Simulation summary

DFT (r2SCAN) run on BaBeSi in No. 194 finished: shear modulus = 36 GPa, Young's modulus = 88 GPa
DFT (r2SCAN) run on Ca4Al6O13 in I-43m finished: shear modulus = 35 GPa, Young's modulus = 95 GPa
r2SCAN+U run on PtVO4 in No. 7 finished: shear modulus = 108 GPa, Young's modulus = 282 GPa
DFT (r2SCAN) run on KHf4N5 in No. 166 finished: shear modulus = 107 GPa, Young's modulus = 267 GPa
DFT (r2SCAN) run on Sn3W2O9 in P63/m finished: shear modulus = 12 GPa, Young's modulus = 31 GPa
DFT (r2SCAN) run on Ge3SiO8 in No. 12 finished: shear modulus = 165 GPa, Young's modulus = 410 GPa
DFT (r2SCAN) run on CoGaGe in F-43m finished: shear modulus = 44 GPa, Young's modulus = 120 GPa
r2SCAN+U run on Cu13Mg6Co3RhSb3O26 in No. 5 finished: shear modulus = 58 GPa, Young's modulus = 155 GPa
DFT (PBEsol) run on Rh2Ir in No. 194 finished: shear modulus = 178 GPa, Young's modulus = 452 GPa
DFT (r2SCAN) run on Sc3BiSb2 in No. 194 finished: shear modulus = 40 GPa, Young's modulus = 100 GPa
r2SCAN+rVV10 run on CoRhIrS4 in No. 74 finished: shear modulus = 54 GPa, Young's modulus = 140 GPa
DFT (r2SCAN) run on Rb3NaEr2(IO3)F9 in No. 160 finished: shear modulus = 25 GPa, Young's modulus = 63 GPa
DFT (r2SCAN) run on SnGeSi4 in No. 166 finished: shear modulus = 55 GPa, Young's modulus = 133 GPa
DFT (r2SCAN) run on MnFeB6 in No. 187 finished: shear modulus = 203 GPa, Young's modulus = 466 GPa
r2SCAN+rVV10 run on Mg2TeS in P63/mmc finished: shear modulus = 37 GPa, Young's modulus = 93 GPa
r2SCAN+U run on Cu3CdSi4O12 in No. 204 finished: shear modulus = 176 GPa, Young's modulus = 436 GPa
DFT (r2SCAN) run on K3Ta3O6(BO3)2 in No. 189 finished: shear modulus = 65 GPa, Young's modulus = 172 GPa
DFT (r2SCAN) run on Pd3In2S2 in No. 166 finished: shear modulus = 26 GPa, Young's modulus = 70 GPa
DFT (r2SCAN) run on Co2H in No. 164 finished: shear modulus = 126 GPa, Young's modulus = 319 GPa
DFT (r2SCAN) run on Y4BiTiTe4 in No. 87 finished: shear modulus = 28 GPa, Young's modulus = 74 GPa
DFT (r2SCAN) run on PaTa2B3O12 in No. 2 finished: shear modulus = 128 GPa, Young's modulus = 329 GPa
DFT (r2SCAN) run on Ca8Cr3RhV4O24 in No. 2 finished: shear modulus = 103 GPa, Young's modulus = 262 GPa
DFT (PBEsol) run on Li3Hg5Bi in No. 189 finished: shear modulus = 8 GPa, Young's modulus = 22 GPa
DFT (r2SCAN) run on BeAl2O4 in R-3 finished: shear modulus = 73 GPa, Young's modulus = 192 GPa; vs observed: BeAl2O4 (chrysoberyl): shear modulus 160 GPa (single crystal, 298 K, isotropic aggregate value); BeAl2O4 (alexandrite, Pnma): Young's modulus 451 GPa
r2SCAN+rVV10 run on Sc2SiSe in No. 141 finished: shear modulus = 55 GPa, Young's modulus = 135 GPa
DFT (r2SCAN) run on Ba3Bi4O12 in P4/mmm finished: shear modulus = 67 GPa, Young's modulus = 169 GPa
r2SCAN+rVV10 run on K3Tc4O12 in P4/mmm finished: shear modulus = 122 GPa, Young's modulus = 307 GPa
r2SCAN+rVV10 run on NaPbLaTe3 in Imm2 finished: shear modulus = 20 GPa, Young's modulus = 50 GPa
DFT (r2SCAN) run on Zr4BeB7 in No. 35 finished: shear modulus = 224 GPa, Young's modulus = 505 GPa
DFT (r2SCAN) run on Ca2Zr7O16 in P-1 finished: shear modulus = 72 GPa, Young's modulus = 187 GPa
r2SCAN+rVV10 run on Zn3CoS4 in No. 215 finished: shear modulus = 35 GPa, Young's modulus = 91 GPa
r2SCAN+rVV10 run on Be2SeS in No. 31 finished: shear modulus = 63 GPa, Young's modulus = 154 GPa